First-principles data

Formula  Symmetry  Theory  Remark  Result
NaNi2VS4  P-42m  r2SCAN  the magnetic order is undecided  largest atomic magnetic moment 0.79 μB; saturation magnetisation μ_0M_s 0.00 T; modulus of the electron spin polarization P(EF) 0.0 %
triclinic Na3CoO3  P-1  r2SCAN  -  largest atomic magnetic moment 2.67 μB; saturation magnetisation μ_0M_s 0.00 T; energetic preference for ferromagnetism over the lowest-lying alternative ordering -5 meV per magnetic atom
monoclinic Nd2NiRuO6  P21/c  r2SCAN  4f moments left out  largest atomic magnetic moment 1.58 μB; saturation magnetisation μ_0M_s 0.00 T; energetic preference for ferromagnetism over the lowest-lying alternative ordering -23 meV per magnetic atom
orthorhombic RuCl2F2  Pbam  r2SCAN+rVV10  -  largest atomic magnetic moment 1.08 μB; saturation magnetisation μ_0M_s 0.00 T; energetic preference for ferromagnetism over the lowest-lying alternative ordering -21.7 meV per magnetic atom